{"compound": "aqueous [Sr(C6H5O7)(OH)(H2O)4]²⁻", "system": "distorted square antiprismatic, singlet, ligand bound by 1 alcohol OH and 2 carboxyl O, protonated at coordinated alcohol O; ligand, in any protonation state: citrate", "method": "B3LYP-D4/C-PCM with no outer waters", "oxygen–hydrogen bond length for the most positive hydrogen [Å]": 0.969, "ZPVE [kJ mol⁻¹]": 586.9, "Sr coordination number": 8}
{"compound": "germanium oxide", "space_group": "P42/mnm, tetragonal", "system": "cleavage fracture on (100) planes, rutile structure, cleaved between atomic layers 0.50 Å apart, both surfaces O-terminated", "method": "r²SCAN", "remark": "not checked against measurements", "relaxed cleavage energy (sum over both faces, 1×1 cell) [J m⁻²]": 2.38, "unrelaxed work of separation (both surfaces combined) [J m⁻²]": 3.61, "maximum traction under rigid separation [GPa]": 30.1, "opening δ at σ_max [Å]": 0.45, "unrelaxed cleavage energy per broken bond [eV]": 1.43}
{"compound": "tantalum(III) nitride", "space_group": "Fm-3m, cubic", "system": "free-standing (100) nanofilm (thickness 0.88 nm), 4-layer slab", "method": "r²SCAN", "remark": "this method missed its lab check on elements' work functions", "electron work function [eV]": 2.94}
{"compound": "wurtzite gallium mononitride", "system": "Ce replacing Ga, charge state +1", "method": "PBEsol (partly with r2SCAN force constants) + T-matrix", "remark": "not checked against measurements; the defect's scattering is probably a little low; a charged defect's resonance can depend on the cell's size", "lowest phonon scattering resonance frequency (sharp or broad) from phase-shift analysis [THz]": 2.1}